First-principles data

crystal	space group	case	theory	remark	result
IGZO	P2/m, #10	defect pair of a native oxygen interstitial and a native oxygen interstitial (O_i–O_i), Ga/Zn row ordering, q = -2, O site with 2 Ga neighbors at 1.89–1.90 Å and 2 Zn neighbors at 1.99–2.34 Å	r2SCAN	-	Bader effective charge of an individual Zn atom at a distance of 3.1 Å from the defect center 1.33 e; Bader effective charge of an individual O atom at a distance of 3.2 Å from the defect center -1.30 e; Bader effective charge of an individual O atom at a distance of 3.7 Å from the defect center -1.31 e; Bader effective charge of an individual O atom at a distance of 3.9 Å from the defect center -1.27 e
hydroxylated (0001) surface of wurtzite ZnO with 5.6 bridging OH groups per nm²	-	Zn atom (in C2H5O3Zn; bonded to O, and to 2 O of the surface) of the adsorbed product of the step O-ZnEt* + O3 → O-Zn(OOOEt)* (earlier: ZnEt2 binds at O-H and loses Et as C2H6), surface concentration Γ = 0.92 nm⁻²	r²SCAN on r²SCAN+rVV10 geometries	the slab has an unscreened polarization field; the product may have lower forms	atoms-in-molecules (AIM) charge on Zn in the ground state 1.23 e; Bader charge on Zn in the core-hole state, including the charge of the hole 1.77 e; gain in QTAIM electron population of the adsorbate due to the core hole (exaggerates the charge transfer) 0.29